crystal & symmetry & functional & unscreened intraband plasma energy [eV] & ħω of the lowest plasmon [eV] & solar absorptivity of the opaque material [%] & fraction of daylight transmitted by a 10-nm-thick film [%] & energy width ΔE of the hyperbolic window [eV] & ⟨ε$_{2}$^inter⟩ (800–2500 nm) \\
\hline
Y$_{2}$HfP$_{3}$ & I4/mmm & r2SCAN & 4.53 & 17.50 & 58 & 44 & 0.00 & 4.1 \\